First-principles data

GeNiPd (P4/nmm, no. 129), neutral Ge vacancy ($\mathrm{V_{Ge}}$), 24-site supercell by GGA-PBEsol -> mean outward shift of the defect site's first shell of neighbours -0.056 Å, largest shift of a host atom 0.063 Å
2H-CuO$_{2}$Sc, neutral Cu vacancy ($\mathrm{V_{Cu}}$), 32-site supercell by GGA-PBE -> mean outward shift of the defect site's first shell of neighbours 0.102 Å, largest shift of a host atom 0.102 Å
Pt$_{2}$Si$_{3}$ (P6$_{3}$/mmc, no. 194), neutral Si antisite on the Pt site ($\mathrm{Si_{Pt}}$), 40-site supercell by GGA-PBE -> mean outward shift of the defect site's first shell of neighbours 0.045 Å, largest shift of a host atom 0.361 Å
N$_{2}$TiW (Pmm2, no. 25), neutral W vacancy ($\mathrm{V_{W}}$), 32-site supercell by r²SCAN -> mean outward shift of the defect site's first shell of neighbours 0.106 Å, largest shift of a host atom 0.141 Å